reaction of ScCl₃ with CH₃SH to form Sc(CH₃S)Cl₂ and HCl in the gas phase
functional: ωB97X-D3(BJ)
R_Sc–Cl (reacting bond in reactant 1): 2.27 Å
Mayer bond order of the first reactant's reacting scandium–chlorine bond: 1.09
atomic charge of Sc in the first reactant from Hirshfeld population analysis: 0.70 e
R_H–S (reacting bond in reactant 2): 1.34 Å
Mayer bond index for the H-S bond that reacts in the second reactant: 0.98

the reactant complex of the gas-phase abstraction ScCp2Cl + CH3 → ScCp2 + CH3Cl, doublet
functional: ωB97X-D3(BJ)
r_Sc–Cl (bond cleaved in the reaction): 2.38 Å
Mayer bond order (MBO) of the Sc–Cl bond cleaved during the reaction: 0.99
r(C–Cl) for the bond made in the reaction: 3.37 Å
C-Cl MBO (bond formed on reaction): 0.00